DFT results

| Crystal | Space group | System | Functional | Remark | Result |
|---|---|---|---|---|---|
| gaseous HOBr | - | name: hypobromous acid | ωB97M-V without VV10//ωB97X-D3(BJ) | - | dipole moment 1.43 D |
| formation of the AlCl2⁺/F⁻ ion pair in electron collisions with free AlFCl2 molecules | - | - | ωB97M-V//ωB97X-D3(BJ) | not checked against measurements | thermochemical threshold energy at 0 K 11.01 eV |
| cubic In2O3 | - | Ca_In defect, charge +1, spin 1, on the In site with 6 O at a mean 2.18 Å, about Ci symmetry | DD-PBE0 on HSE06 geometries | a lower, rearranged state exists | net spin on all the Ca atoms -0.01 electrons; net spin on all the In atoms -0.06 electrons; net spin on all the O atoms 2.06 electrons |
| gaseous Mo(cod)(CO)3 | - | name: tricarbonyl(1,5-cyclooctadiene)molybdenum | binary-encounter-Bethe (BEB) theory on Hartree-Fock orbitals with an ωB97M-V threshold | not checked against measurements; Hartree-Fock's electronic state may differ from DFT's | total electron-impact ionization cross section at 50 eV 29.4 Å²; total electron-impact ionization cross section at 70 eV 31.7 Å²; total electron-impact ionization cross section at 100 eV 31.4 Å²; total electron-impact ionization cross section at 200 eV 25.5 Å²; total electron-impact ionization cross section at 500 eV 15.3 Å²; total electron-impact ionization cross section at 1000 eV 9.34 Å² |
| gas-phase reaction Zr(NMe2)3(OMe) → ZrH(NMe2)3 + HCHO | - | - | transition-state theory on CCSD(T)//PBE0-D3(BJ) | not checked against measurements; the saddle lies below the separated products | log10 of the high-pressure rate constant in s⁻¹ (200 °C) -13.5; log10 of the high-pressure rate constant in s⁻¹ (300 °C) -8.8; log10 of the high-pressure rate constant in s⁻¹ (400 °C) -5.5 |
| the aqueous cleavage of the Si-F bond of Si(OSiH3)3-F (a cluster model of fluorinated SiO2) by water (helped by NH4⁺) | - | 3 further explicit waters, etchant at 1 mol/L, associative path | ωB97M-V/C-PCM//B3LYP-D4 | this method missed its lab check | Gibbs energy of the reactant complex relative to the separated reactants (25 °C) 42.6 kJ/mol; Gibbs energy of the first transition state relative to the separated reactants (Si-O forms, 25 °C) 58.1 kJ/mol; Gibbs energy of the first intermediate relative to the separated reactants (adduct, 25 °C) 52.5 kJ/mol; Gibbs energy of the second intermediate relative to the separated reactants (adduct, 25 °C) 83.5 kJ/mol; Gibbs energy of the third transition state relative to the separated reactants (Si-F breaks, 25 °C) 98.6 kJ/mol; Gibbs energy of the product complex relative to the separated reactants (25 °C) 49.2 kJ/mol |
| isolated Ru adatom at the B-type step of Ru(0001), triangular microfacet, with every third step-edge site occupied by Ag | - | - | r2SCAN+rVV10 | this method missed its lab check on barriers; the adatom is metastable, as it's lower once it enters or rearranges the surface; the program warned about an electronic state; functionals disagree on its spin; the slab's magnetism may be an artefact; the added element's arrangement is assumed | hopping barrier on the upper terrace 0.604 eV; hopping barrier along the step's foot 1.003 eV; barrier for descending the step by a hop, from its upper edge 0.970 eV; Ehrlich-Schwoebel barrier by a hop (descent saddle less terrace saddle) 0.489 eV; barrier for descending the step by exchange, from its upper edge 0.613 eV; Ehrlich-Schwoebel barrier by exchange (descent saddle less terrace saddle) 0.133 eV |
| Al5Mo | R-3c, #167 | complex of one Mo atom on an Al site and one Al vacancy | r2SCAN + transition-state theory with r2SCAN vibrations | this method missed its lab check on diffusion in compounds | log10 of the defect's own diffusion coefficient in cm²/s at 300 °C (along c) -21.3 |
| pseudomorphic Pt/ZrN(100) with a clean substrate surface | - | - | rev-vdW-DF2 | the same calculation in r2SCAN+rVV10 missed its lab check on wetting; includes a change of the substrate itself | energy per atom to add monolayer 1 from the unstrained bulk metal (negative if it wets) 0.76 eV; energy per atom to add monolayer 2 from the unstrained bulk metal 0.12 eV; change in surface energy from the first monolayer, against the bulk metal 1.16 J/m² |
| low quartz (SiO2) | - | Fe_i defect, μ_tot(q = +2) = 4 μB, μ_tot(q = +1) = 3 μB | r2SCAN meta-GGA | the carrier changes its orbital on the way; a real capture probably passes through an excited state; one vibration describes it poorly; from an extrapolated curve; such barriers missed their lab check, and real ones can be far lower | classical capture barrier from the configuration-coordinate curves (hole capture at charge +1) 0.71 eV |
| the gas-phase protolysis SiCl4 + (CH3)3CNH2 → SiCl3NHC(CH3)3 + HCl | - | - | ωB97M-V//ωB97X-D3(BJ) | this method missed its lab check on activation energies | activation enthalpy at 298 K (from separated reactants, singlet path) 50.1 kJ/mol |
| unimolecular decomposition of TaOF2(g) to TaOF(g) and F(g) | - | - | PBE0-D3(BJ)//ωB97X-D3(BJ) | not checked against measurements | bond dissociation energy at 0 K 6.63 eV |
| reaction CoCp(CO)2* → Co(cyclo[CCHCHCHCH])(CO)2* + H* on Si-terminated CoSi2(111) precovered with 1.3 Co(Cp) per nm² | - | in-plane cell area 1.49 nm² | RPBE//rev-vdW-DF2 | this method puts whole depositions too far uphill; an adsorbed state may be short-lived | reaction energy (each species adsorbed separately) 0.01 eV |
| gas-phase dissociative electron attachment e⁻ + SiF2(OSiMe3) → SiF2⁻ + OSiMe3 | - | - | B2GP-PLYP-D3(BJ)//ωB97X-D3(BJ) | not checked against measurements | thermochemical threshold energy at 0 K 3.56 eV |
| the gas-phase reaction Ge(dmamp)2 + HF → GeF(dmamp) + Hdmamp | - | dmamp: 1-dimethylamino-2-methyl-2-propoxo | PBE0-D3(BJ) | not checked against measurements | reaction enthalpy at 298 K -32.3 kJ/mol; reaction entropy at 298 K and 1 bar 61 J/(mol K) |
| CH3C(C)CH2(ads) → CH3C(C)CH(ads) + H(ads) on Al-terminated RuAl(100) | - | - | optB88-vdW//rev-vdW-DF2 | the same calculation in rev-vdW-DF2 missed its lab check | activation barrier from the adsorbed reactant 1.35 eV |
| Ruddlesden-Popper phase Ba3Ti2O7 | - | (001) film at +2% biaxial strain, space group Fmm2, the ideal Ruddlesden-Popper cell's axes a ≤ b, single domain at 0 K and fixed strain | r2SCAN+rVV10 with PBEsol's Born charges and ε∞ | this method missed its lab check | mean static permittivity 28.3; static permittivity normal to the film 23.2; static permittivity along a 30.9; static permittivity along b 30.9; static permittivity along c 23.2 |
| gaseous As2H4 | - | name: diarsane | binary-encounter-Bethe (BEB) theory on Hartree-Fock orbitals with an ωB97M-V threshold | not checked against measurements | peak total electron-impact ionization cross section 9.79 Å²; electron energy at the peak of the ionization cross section 56 eV |
| the gas-phase dissociative ionization e⁻ + BMe2(iPr) → BMe(iPr) + CH3⁺ + 2 e⁻ | - | - | ωB97M-V//ωB97X-D3(BJ) | not checked against measurements | thermochemical threshold energy at 0 K 14.22 eV |
| Cu(111) (clean surface) | - | reaction CF3COOH → O2CCF3* + H*, in-plane cell area 0.88 nm², pressure of the gas 10 Pa | transition-state theory on r2SCAN+rVV10 | this method missed its lab check on sticking probabilities; assumes that the H is carried off | log10 of the net rate per site in s⁻¹, ignoring competing reactions (150 °C) 2.7; log10 of the net rate per site in s⁻¹, ignoring competing reactions (250 °C) 2.2; log10 of the net rate per site in s⁻¹, ignoring competing reactions (350 °C) 1.9; log10 of the net rate per site in s⁻¹, ignoring competing reactions (450 °C) 1.8 |
| NbAs | I41md | free-standing 0.61 nm diameter [110] nanowire, 8 atoms per repeat, as Nb4As4 | PBEsol on rescaled r2SCAN geometries | not checked against measurements; partly reconstructed from the ideal cut | excess energy over the bulk crystal (0 K) 0.823 eV/atom; excess energy per nominal surface area (0 K) 1.15 J/m² |
| [Ru(SO4)(OH)(H2O)4] species in an aqueous medium | - | octahedral, doublet, ligand bound by 1 sulfuryl O; ligand, in any protonation state: sulfate | B3LYP-D4/C-PCM with no outer waters | - | highest harmonic wavenumber 3790 cm-1 |
| Ni2(C5H5)2(CO)2 sublimation | - | P-1 molecular crystal, primitive cell of 4 formula units, disorder represented by an ordered model | r2SCAN-D4//rev-vdW-DF2 | the same calculation in rev-vdW-DF2 missed its lab check on differences between like compounds | static sublimation energy (no vibrations) 101.8 kJ/mol; sublimation enthalpy at 298 K (estimated as the static energy minus 2RT) 96.8 kJ/mol; D4 dispersion part of the static sublimation energy 61.7 kJ/mol |
| gas-phase EI fragmentation MoH2F + e⁻ → [MoH2]⁺ (rearrangement ion) + F + 2e⁻ | - | - | PBE0-D3(BJ)//ωB97X-D3(BJ) | not checked against measurements | thermochemical threshold energy at 0 K 12.17 eV |